Computed values

Q: What does PBEsol with spin–orbit coupling + Landauer transport give for asymmetric CSL boundary of fcc Ir with an C interstitial, Σ75, 52.2°, (3 -4 0)/(2 -11 10) (position 1 in the MLIP stability order of 160 sites (most stable = 1), coverage of 0.9 solute atoms per nm²) (remark: the same calculation in r2SCAN missed its lab check on pure metals' clean boundaries)?
A: The segregation-induced change in GB specific resistance is 0.018 fΩ m², the area-normalized resistance is 0.629 fΩ m², the mean electron reflectance with the (3 -4 0) grain as the incident side is 55.2 %, the mean electron reflectance with the (2 -11 10) grain as the incident side is 54.6 % and the Landauer conductance divided by cross-sectional area is 0.8724 ×10¹⁵ S/m².

Task: estimate the LDA + Landauer transport result for the C54 TiSi2 (101) twin boundary with Mn substituting for Si (2.49 solutes/nm², a < b < c setting) (remark: the same calculation in r2SCAN missed its lab check on pure metals' clean boundaries; what a magnetic solute adds depends strongly on the functional; may not be converged).
Answer: segregation-induced change in GB specific resistance 0.241 fΩ m², area-normalized resistance 1.22 fΩ m², average probability of electron reflection 43.9 % and Landauer conductance divided by cross-sectional area 0.3601 ×10¹⁵ S/m²

Task: estimate the PBEsol with spin–orbit coupling + Landauer transport result for nitrogen at a Σ19 [1-10](116) symmetrical tilt grain boundary in body-centered cubic tungsten (interstitial site, solute coverage 3.23 atoms/nm²) (remark: the same calculation in r2SCAN missed its lab check on pure metals' clean boundaries; the functionals differ widely on the added resistance; may not be converged).
Answer: segregation-induced change in GB specific resistance -0.19 fΩ m², area-normalized resistance 1.23 fΩ m², average probability of electron reflection 50.0 % and Landauer conductance divided by cross-sectional area 0.4058 ×10¹⁵ S/m²

Q: What does r²SCAN + Landauer transport give for fluorine at a Σ3 (112)[1-10] symmetrical tilt grain boundary in face-centered cubic copper (Cu-site substitution, solute areal density 3.19 nm⁻²) (remark: this method missed its lab check on pure metals' clean boundaries; the solute changed the boundary's structure; may not be converged)?
A: The segregation-induced change in GB specific resistance is 0.407 fΩ m², the area-normalized resistance is 0.512 fΩ m², the average probability of electron reflection is 36.6 % and the Landauer conductance divided by cross-sectional area is 0.7147 ×10¹⁵ S/m².

Task: estimate the r²SCAN + Landauer transport result for P substituting for Ru at the Σ5 (210)[001] symmetric tilt grain boundary in CsCl-type RuAl (2.51 solute atoms per nm²) (remark: this method missed its lab check on pure metals' clean boundaries; the solute changed the boundary's structure; may not be converged).
Answer: segregation-induced change in GB specific resistance 0.83 fΩ m², area-normalized resistance 2.64 fΩ m², average probability of electron reflection 77.9 % and Landauer conductance divided by cross-sectional area 0.2952 ×10¹⁵ S/m²

Task: estimate the r²SCAN + Landauer transport result for the hcp Ru (11-24)[1-100] symmetrical tilt grain boundary containing Ni (Ru-site substitution, solute areal density 3.1 nm⁻²) (remark: this method missed its lab check on pure metals' clean boundaries; may not be converged).
Answer: segregation-induced change in GB specific resistance 0.015 fΩ m², area-normalized resistance 0.757 fΩ m², average probability of electron reflection 57.2 % and Landauer conductance divided by cross-sectional area 0.7546 ×10¹⁵ S/m²

Q: What does PBEsol + Landauer transport give for interstitial O at the Σ3 (112)[1-10] symmetric tilt grain boundary in L12 Al3Sc (boundary loaded with 0.61 solute atoms per nm²) (remark: the same calculation in r2SCAN missed its lab check on pure metals' clean boundaries; may not be converged)?
A: The segregation-induced change in GB specific resistance is 0.010 fΩ m², the area-normalized resistance is 1.75 fΩ m², the average probability of electron reflection is 49.6 % and the Landauer conductance divided by cross-sectional area is 0.2840 ×10¹⁵ S/m².

Q: What does PBEsol + Landauer transport give for copper at a Σ3 (112)[1-10] symmetrical tilt grain boundary in face-centered cubic rhodium (Rh-site substitution, solute areal density 1.41 nm⁻²) (remark: the same calculation in r2SCAN missed its lab check on pure metals' clean boundaries; may not be converged)?
A: The segregation-induced change in GB specific resistance is 0.028 fΩ m², the area-normalized resistance is 0.413 fΩ m², the average probability of electron reflection is 48.7 % and the Landauer conductance divided by cross-sectional area is 1.178 ×10¹⁵ S/m².